## CsBe4Sb3 (P4/mmm, tetragonal)
DFT (PBEsol) results
elastic constant C33: 53.10 GPa
elastic constant C44: 23.39 GPa
Poisson's ratio (Hill average): 0.271
longitudinal speed of sound in a polycrystal: 3.611 km/s
transverse speed of sound in a polycrystal: 2.023 km/s
elastic Debye temperature: 236.9 K

## LiCdInSe3 (Cm, monoclinic), +1% biaxial strain in the (010) plane
r2SCAN meta-GGA results
electron effective mass: 0.18 m_e